First-principles data

## clean (0001) surface of the α polymorph of Al<sub>2</sub>O<sub>3</sub>, reaction Hf(NEtMe)4 → Hf(NEtMe)3* + NEtMe* (dissociative adsorption), in-plane supercell area 1.37 nm²
r2SCAN+rVV10 results
zero-point correction to the adsorption energy before reaction: 0.05 eV
zero-point correction to the reaction energy (from the separated reactants to the product): -0.01 eV

## otherwise H-terminated Si(110), reaction AsH2C(CH3)3(g) → AsHC(CH3)3* + H* (dissociative adsorption) at two top atoms that surface each other across a trough (bare Si and bare Si), in-plane supercell area 1.25 nm²
r2SCAN+rVV10 results
remark: that state lies past the path's highest saddle
zero-point correction to the adsorption energy before reaction: 0.02 eV

## α-cristobalite SiO<sub>2</sub>(101) with single silanols (one OH per surface Si) at 4.9 per nm², reaction O-H* + Sn(NMe2)4 → O-Sn(NMe2)3* + HNMe2 (first ligand exchange), in-plane supercell area 1.63 nm²
r2SCAN+rVV10 results
zero-point correction to the adsorption energy before reaction: 0.00 eV
zero-point correction to the reaction energy (from the separated reactants to the separated products): 0.01 eV

## OH-terminated amorphous HfO<sub>2</sub> (6.7 OH/nm²), reaction O-H* + MoO2Cl2 → O-MoO2Cl* + HCl (first ligand exchange), in-plane supercell area 1.19 nm²
r2SCAN+rVV10 results
remark: one patch of a glass that a learned potential made
zero-point correction to the adsorption energy before reaction: 0.05 eV

## otherwise H-covered Ge(001)-2×1, reaction GeCl2(g) → GeCl2* (addition to dangling bonds; the Ge atom bridges the two sites) at the two atoms of one dimer (bare Ge and bare Ge), 2.56 nm² cell
r2SCAN+rVV10 results
remark: one of the step's bonds has already formed
zero-point correction to the adsorption energy before reaction: 0.03 eV

## β-Si3N4(0001) with 6.0 NH2 and 6.0 NH per nm², etch step (*N)2(*NH)Si(OH) + HCOOH(g) → (*N)2Si(OCHO)(OH)···*NH2 (HCOOH adding across the Si-N back bond (to *NH)), 1.50 nm² cell
r2SCAN+rVV10 results
zero-point correction to the adsorption energy before reaction: 0.03 eV